Calculated properties

Q: What does r²SCAN+rVV10 give for Si2Sb3 [Cmce, No. 64]?
A: The density is 5.01 g cm⁻³, the energy relative to competing phases is 53 meV/atom, the E_coh per atom is 3.55 eV per atom and the Fermi-level density of states is 0.03 per eV per atom.